Simulation summary

Task: estimate the TPSS result for a free-standing 2D crystal of cadmium indium aluminum selenide CdInAlSe₄ (in the unit cell of CdInAlS₄) (remark: doubtful).
Answer: electron affinity 3.91 eV

Q: What does r²SCAN give for a free-standing 2D crystal of BiSbSeTe₂ (uniaxial strain εyy = +3%, y in-plane and ⊥ shortest lattice vector)?
A: The electron affinity is 4.68 eV.

Task: estimate the GGA-PBE result for a sheet of WTe2.
Answer: electron affinity 3.62 eV

Task: estimate the GGA-PBE result for a sheet of ZnAl2Se4 (on the lattice of ZnAl2S4).
Answer: electron affinity 3.41 eV

Q: What does HSE give for a sheet of MoWSe4 (remark: doubtful: the k-points may have missed a band edge, or a crossing of bands)?
A: The electron affinity is 5.17 eV.

Q: What does GGA-PBEsol give for a free-standing 2D crystal of thallium selenide Tl₂Se?
A: The electron affinity is 3.28 eV.

Task: estimate the GGA-PBEsol result for a free-standing 2D crystal of Sc₂PCl₂I (in-plane strain: -3%, biaxial).
Answer: electron affinity 3.89 eV

Q: What does MS2 give for a free-standing 2D crystal of Hf₄S₅Se₃?
A: The electron affinity is 5.12 eV.

Q: What does HSE06@PBE give for a sheet of CdCl2?
A: The electron affinity is 3.83 eV.

Q: What does GGA-PBEsol give for a free-standing 2D crystal of platinum selenide PtSe₂ (uniaxial strain εyy = -2.4%, y in-plane and ⊥ shortest lattice vector)?
A: The electron affinity is 4.32 eV.

Task: estimate the PBE+SOC result for a free-standing 2D crystal of WMo₃SSe₇ (in-plane strain: +1%, biaxial) (remark: doubtful).
Answer: electron affinity 4.16 eV

Task: estimate the HSE06@PBE result for a free-standing 2D crystal of Ge₂NCl.
Answer: electron affinity 3.80 eV

Task: estimate the r²SCAN result for a free-standing 2D crystal of cadmium tin oxide CdSn₂O₃ (in the unit cell of MgSn₂O₃).
Answer: electron affinity 3.50 eV

Task: estimate the SCAN result for a sheet of BiInS3 (on the lattice of BiInSe3) (remark: doubtful).
Answer: electron affinity 5.21 eV

Q: What does HSE06@PBE give for a free-standing 2D crystal of gallium sulfide GaS?
A: The electron affinity is 3.44 eV.

Task: estimate the r²SCAN result for a free-standing 2D crystal of bismuth chloride BiCl₃.
Answer: electron affinity 4.25 eV

Q: What does GGA-PBE give for a sheet of SnO?
A: The electron affinity is 2.34 eV.

Q: What does r²SCAN give for a free-standing 2D crystal of hafnium tin sulfide HfSnS₄ (in the unit cell of TiSnS₄)?
A: The electron affinity is 6.14 eV.

Q: What does HSE give for a free-standing 2D crystal of hafnium sulfide HfS₂ (+4% uniaxial strain along the shortest lattice vector)?
A: The electron affinity is 5.06 eV.

Task: estimate the GGA-PBE result for a free-standing 2D crystal of tin magnesium oxide SnMgO₂ (remark: doubtful).
Answer: electron affinity 1.26 eV

Task: estimate the GGA-PBEsol result for a sheet of GeBiSbTe4 (remark: doubtful).
Answer: electron affinity 4.96 eV

Task: estimate the GGA-PBE result for a free-standing 2D crystal of yttrium chloride YCl₃ (in-plane strain: -0.75%, biaxial).
Answer: electron affinity 3.29 eV

Task: estimate the GGA-PBE result for a sheet of Sb2Se2Te.
Answer: electron affinity 4.78 eV

Task: estimate the GGA-PBEsol result for a sheet of WSeTe (remark: doubtful).
Answer: electron affinity 3.87 eV

Task: estimate the GGA-PBEsol result for a free-standing 2D crystal of MoSSe (remark: doubtful).
Answer: electron affinity 4.37 eV

Task: estimate the DFT-LDA result for a sheet of WMoO6 (-1.5% biaxial strain in its plane) (remark: doubtful).
Answer: electron affinity 7.74 eV

Task: estimate the GGA-PBEsol result for a sheet of ScGe2SbS5 (-1% biaxial strain in its plane) (remark: doubtful).
Answer: electron affinity 5.56 eV

Q: What does GGA-PBE give for a free-standing 2D crystal of molybdenum selenide MoSe₂ (in the unit cell of MoS₂)?
A: The electron affinity is 3.77 eV.

Q: What does GGA-PBEsol give for a free-standing 2D crystal of tin sulfide SnS₂ (in the unit cell of PtS₂)?
A: The electron affinity is 5.13 eV.

Task: estimate the GGA-PBE result for a free-standing 2D crystal of gallium telluride GaTe (in-plane strain: +2.4%, biaxial).
Answer: electron affinity 4.14 eV

Task: estimate the TPSS result for a free-standing 2D crystal of MoSeTe (remark: doubtful).
Answer: electron affinity 4.20 eV

Q: What does r²SCAN give for a sheet of HfSSe (remark: doubtful)?
A: The electron affinity is 4.94 eV.